DFT results

With r2SCAN, we obtain for amorphous 42.6Al₂O₃·31.3Y₂O₃·26.1SiO₂ (remark: a learned potential made the glass) a static dielectric constant of 10.281.
Calculations on amorphous 51.7In₂O₃·17.8Ga₂O₃·16.9ZnO·13.6SnO₂ with r2SCAN (remark: a learned potential made the glass) yield a static dielectric constant of 14.580.